Calculated properties

crystal  space group  method  lowest q = 0 optical phonon frequency ν_opt (minus sign if imaginary) [1/cm]
Cu₂Ni  P3̄m1  vdW-DF2  77.29
Ga₂P₄SiZn  I4̄2m  MACE-MPA-0+D3(BJ) (machine-learned potential)  96.52